DFT results

crystal  symmetry  theory  magnetic moment per atom [μB per atom]
NaBiCl4  P-1  DFT (r2SCAN)  0.00
orthorhombic Sc2HfSe4  No. 65  DFT (PBEsol)  0.00